{"compound": "Cd3HgTe2S2", "space_group": "Cm", "method": "LAK", "remark": "doubtful: it includes the strain energy of another functional's geometry", "enthalpy of formation [eV atom⁻¹]": -0.5}
{"compound": "SbSn", "space_group": "I-4m2", "system": "(100) surface, 9.1 Å thick layer", "method": "DFT (PBE)", "E_vac − E_F [eV]": 4.3}
{"compound": "WMoC2", "space_group": "Pmm2", "system": "neutral Mo vacancy, 32-atom cell", "method": "DFT (PBEsol)", "density of states N(E) averaged over approximately E_F ± 0.4 eV [states/eV per atom]": 0.299}
{"compound": "HfO₈Ti₃", "space_group": "I-42m", "method": "SevenNet-l3i5 (machine-learned potential)", "atomic volume [Å³/atom]": 10}
{"compound": "chalcopyrite BeSiAs2", "space_group": "I-42d", "system": "(110) surface, 15.1 Å film", "method": "r2SCAN meta-GGA", "computed bandgap energy [eV]": 0.6}
{"compound": "Ti2NbN3", "space_group": "I4/mmm", "system": "V substituting for Nb, 1 in 5", "method": "SevenNet-l3i5 (machine-learned potential)", "substitution energy E_sub [eV]": -0.3}
{"compound": "fcc Ir", "system": "neutral C interstitial defect, 27 atoms/cell", "method": "LAK", "remark": "doubtful: the average over energy may be far from the value at the Fermi level itself, and can even change the other way", "density of states N(E) averaged over approximately E_F ± 0.4 eV [states/eV per atom]": 0.837}
{"compound": "CuPt-ordered As₂GaIn", "space_group": "R3m", "system": "(11-20) surface, 8.4 Å thick layer", "method": "r2SCAN meta-GGA", "computed minimum direct band gap [eV]": 1.248, "measured": "Ga0.5In0.5As (alloy, F-43m): band gap = 0.72 eV (polycrystal, 300 K, direct, n = 5e16 to 2.5e18 cm-3, photoconductivity)"}
{"compound": "delta-NW", "system": "(11-20) surface, 10.0 Å thick layer", "method": "DFT (PBE)", "specific surface energy [J m-2]": 1.7}
{"compound": "B₆La", "space_group": "Pm-3m", "system": "substitutional Nd on the La site, substituted fraction x = 1/4", "method": "LAK", "density of states N(E) averaged over approximately E_F ± 0.4 eV [states/eV per atom]": 0.124}
{"compound": "MgSnO2I2", "space_group": "Pmm2", "system": "sheet, 2 layers", "method": "PBE+D3", "computed bandgap energy [eV]": 0.0}
{"compound": "Na₆O₅Pb", "space_group": "I4mm", "system": "(100) surface, 11.7 Å thick layer", "method": "PBEsol+D3(BJ)", "IP [eV]": 3.7}
{"compound": "rock-salt MgSe", "space_group": "Fm-3m", "system": "(110) surface, 9.7 Å thick layer", "method": "MACE-MPA-0+D3(BJ) (machine-learned potential)", "specific surface energy [J m-2]": 0.9}
{"compound": "As₄BrCl₃Mg₈", "space_group": "R-3m", "method": "PBE+D3", "atomic volume [Å³/atom]": 22}
{"compound": "chalcopyrite CuGaSe2", "space_group": "I-42d", "system": "neutral Se vacancy, 32-atom cell, from the pure elements", "method": "PET-OMAD-S+D3(BJ) (machine-learned potential)", "energy of formation [eV]": 2.6}
{"compound": "gamma-InSe", "space_group": "R3m", "system": "sheet, 3 layers", "method": "HSE06@PBE", "IP [eV]": 5.9}